| compound | symmetry | case | theory | ionisation energy [eV] |
|---|---|---|---|---|
| HgGaAlGeAs4 | Pc | (010) surface | r²SCAN | 5.2 |
| BeTe (beryllium telluride) | P63mc, no. 186 | (11-20) facet | r2SCAN+rVV10 | 5.6 |
| vaterite calcium carbonate (C2 model) | - | (30-1) facet | r²SCAN | 6.2 |
| magnesium zirconium oxide (MgZr2O5) | Cmcm, no. 63 | (110) facet | r²SCAN | 6.8 |
| GaAlO3 | R-3 | (0001) surface | r²SCAN | 6.8 |
| PtGeS(010) surface | Pca21, no. 29 | - | r2SCAN+D4 | 5.8 |
| Ba3ScSbTeS3(10-10) surface | P-3, no. 147 | - | r2SCAN+rVV10 | 2.9 |
| barium platinum selenide (BaPtSe3) | P63/mmc, no. 194 | (10-10) facet | r2SCAN+rVV10 | 4.1 |
| potassium yttrium silver oxide (KY2AgO4) | P-3m1, no. 164 | (01-12) facet | r²SCAN | 4.3 |
| lanthanum gallium aluminum nitride (LaGa2AlN4) | P3121, no. 152 | (0001) facet | r²SCAN | 3.6 |
| calcium bismuth oxide (CaBi2O4) | P-1, no. 2 | (001) facet | r²SCAN | 4.8 |
| ZnGaGeN3(101) surface | C2221, no. 20 | - | r²SCAN | 5.9 |
| LiCuFeSnS4(010) surface | Pc, no. 7 | - | r²SCAN | 5.7 |
| YSbO4(001) surface | P-1, no. 2 | - | r²SCAN | 5.8 |
| chalcopyrite NaPN2(110) surface | I-42d, no. 122 | - | r²SCAN | 5.4 |
| NaLiGeP2 | P2/m | (101) surface | r²SCAN | 3.0 |
| zinc thorium fluoride (ZnThF6) | R-3m, no. 166 | (10-14) facet | r²SCAN | 8.7 |
| SnSi2N2(310) surface | Cmc21, no. 36 | - | r²SCAN | 5.0 |
| lead tin sulfide (PbSn2S5) | Pnma, no. 62 | (001) facet | r2SCAN+rVV10 | 5.0 |
| magnesium zinc chloride (MgZnCl4) | P2/m, no. 10 | (001) facet | r²SCAN | 8.3 |